First-principles data

| Crystal | Case | Method | Remark | C_Q(¹¹⁵In) [MHz] | Asymmetry η_Q of the quadrupole coupling tensor |
|---|---|---|---|---|---|
| amorphous InGaZnO4 (a-InGaZnO4) | In atom (bonded to 5 O; to 6 O without the defect; 2.38 Å from the defect) at an O vacancy holding one H (charge +1; as H on metal; the missing O was bonded to 3 In and 1 Zn; nearest metals Zn at 1.8 Å, In at 2.1 Å, In at 2.4 Å, In at 2.5 Å and Ga at 3.6 Å) | r2SCAN | such values missed their lab check, which had only other elements; a learned potential made the glass | 271 | 0.35 |